* amorphous 3:1:2 indium-gallium-zinc oxide, In atom (bonded to 6 O; 3.47 Å from the defect) at an O vacancy holding two H (charge +2; as one H on metal and a hydroxyl; the missing O was bonded to 4 In; nearest metals In at 2.1 Å, In at 2.3 Å, In at 2.3 Å, In at 2.6 Å and Ga at 3.5 Å): HSE06 on r2SCAN geometries (remark: such values missed their lab check, which had only other elements; a learned potential made the glass) quadrupole coupling C_Q of ¹¹⁵In -393 MHz
* amorphous In-Zn oxide (In:Zn = 2:1), In atom (bonded to 6 O at 2.01 to 2.58 Å), defect-free, quenched sample 8: DFT (r2SCAN) (remark: such values missed their lab check, which had only other elements; a learned potential made the glass; the sign means little, as η is near 1) quadrupole coupling C_Q of ¹¹⁵In -340 MHz, field-gradient asymmetry η 0.92
* amorphous oxide of In and Ga in the atomic ratio 1:5, In atom (bonded to 6 O at 2.12 to 2.57 Å), melt-quench model no. 7, without defects: HSE06 on r2SCAN geometries (remark: such values missed their lab check, which had only other elements; a learned potential made the glass) quadrupole coupling C_Q of ¹¹⁵In 235 MHz
* amorphous In-Ga-Zn oxide (In:Ga:Zn = 5:1:3), In atom (bonded to 5 O and 1 H; to 6 O without the defect; 1.96 Å from the defect) at an O vacancy holding one H (charge -1; as H on metal; the missing O was bonded to 1 In, 1 Ga and 1 Zn; nearest metals Zn at 1.5 Å, In at 2.1 Å, Ga at 2.5 Å, Zn at 3.3 Å and Zn at 3.4 Å): DFT (r2SCAN) (remark: such values missed their lab check, which had only other elements; a learned potential made the glass; it may ionize in a larger cell; metals trap two of the electrons, and in HSE06 such forms are almost never as stable as charge +1) quadrupole coupling C_Q of ¹¹⁵In -116 MHz, field-gradient asymmetry η 0.43
* amorphous oxide of In and Zn in the atomic ratio 1:2, In atom (bonded to 6 O; 2.78 Å from the defect) at interstitial H (charge -1; as a hydroxyl; nearest metals Zn at 2.5 Å, Zn at 2.7 Å, In at 2.8 Å, Zn at 2.8 Å and In at 3.1 Å): LAK on r2SCAN geometries (remark: such values missed their lab check, which had only other elements; a learned potential made the glass; it may ionize in a larger cell; metals trap two of the electrons, and in HSE06 such forms are almost never as stable as charge +1; includes a lasting rearrangement of the glass) quadrupole coupling C_Q of ¹¹⁵In -70 MHz
* amorphous oxide of In and Ga in the atomic ratio 3:1, In atom (bonded to 6 O; 3.27 Å from the defect) at interstitial H (charge -1; as H on metal; nearest metals In at 1.9 Å, In at 2.0 Å, Ga at 2.7 Å, In at 3.2 Å and In at 3.2 Å): HSE06 on r2SCAN geometries (remark: such values missed their lab check, which had only other elements; a learned potential made the glass; usually not the lowest form at this charge; includes a lasting rearrangement of the glass; the sign means little, as η is near 1) quadrupole coupling C_Q of ¹¹⁵In -298 MHz
* amorphous 2:1:3 indium-gallium-zinc oxide, In atom (bonded to 6 O at 2.09 to 2.39 Å), melt-quench model no. 5, without defects: HSE06 on r2SCAN geometries (remark: such values missed their lab check, which had only other elements; a learned potential made the glass) quadrupole coupling C_Q of ¹¹⁵In -193 MHz
* amorphous 3:2:1 indium-gallium-zinc oxide, In atom (bonded to 6 O; 3.84 Å from the defect) at an O vacancy holding two H (charge 0; as two H on metals; the missing O was bonded to 1 In, 1 Ga and 1 Zn; nearest metals Ga at 1.8 Å, Zn at 1.9 Å, In at 2.2 Å, Ga at 3.2 Å and Ga at 3.5 Å): DFT (r2SCAN) (remark: such values missed their lab check, which had only other elements; a learned potential made the glass) quadrupole coupling C_Q of ¹¹⁵In -197 MHz, field-gradient asymmetry η 0.71
* amorphous 3:1:1 indium-gallium-zinc oxide, In atom (bonded to 5 O; 3.54 Å from the defect) at an O vacancy (charge +2; the missing O was bonded to 3 In; nearest metals In at 2.2 Å, In at 2.5 Å, In at 3.1 Å, Ga at 3.5 Å and In at 3.5 Å): DFT (r2SCAN) (remark: such values missed their lab check, which had only other elements; a learned potential made the glass) quadrupole coupling C_Q of ¹¹⁵In -184 MHz, field-gradient asymmetry η 0.31
* amorphous In-Ga-Zn oxide (In:Ga:Zn = 10:1:1), In atom (bonded to 5 O at 2.05 to 2.24 Å), defect-free, quenched sample 7: HSE06 on r2SCAN geometries (remark: such values missed their lab check, which had only other elements; a learned potential made the glass) quadrupole coupling C_Q of ¹¹⁵In -151 MHz
* amorphous In-Zn oxide (In:Zn = 1:1), In atom (bonded to 5 O; to 4 O without the defect; 2.66 Å from the defect) at interstitial H (charge +1; as a hydroxyl; nearest metals Zn at 2.2 Å, In at 2.6 Å, In at 2.7 Å, In at 2.7 Å and In at 2.9 Å): DFT (r2SCAN) (remark: such values missed their lab check, which had only other elements; a learned potential made the glass) quadrupole coupling C_Q of ¹¹⁵In -342 MHz, field-gradient asymmetry η 0.72
* amorphous In-Ga-Zn oxide (In:Ga:Zn = 4:1:1), In atom (bonded to 5 O; to 6 O without the defect; 2.39 Å from the defect) at an O vacancy (charge 0; the missing O was bonded to 3 In and 2 Zn; nearest metals In at 1.5 Å, In at 2.3 Å, In at 2.4 Å, Zn at 2.4 Å and Zn at 2.5 Å): LAK on r2SCAN geometries (remark: such values missed their lab check, which had only other elements; a learned potential made the glass) quadrupole coupling C_Q of ¹¹⁵In -107 MHz